DFT results

compound	space group	case	functional	ionization potential [eV]
Ba2CaMoO6	Fm-3m	(110) surface	r²SCAN	5.12
CaSr$_2$Li$_4$Si$_2$N$_6$(201) surface	C2/m	-	r²SCAN	2.90
W$_2$TeI$_2$(100) surface	Cmcm	-	r²SCAN+rVV10	4.18
Ir$_2$Pb$_3$S$_3$(11-20) surface	R-3	-	r²SCAN+rVV10	4.24
CsNO$_3$ (cesium nitrate)	Pmmn	(100) slab	r²SCAN+rVV10	5.55
TiMg$_6$O$_8$(100) surface	P4$_3$32	-	r²SCAN	5.61
LaNbO$_4$ (lanthanum niobate)	Pnma	(001) slab	r²SCAN+rVV10	6.86
HfYF$_7$(001) surface	P2$_1$	-	r²SCAN	10.50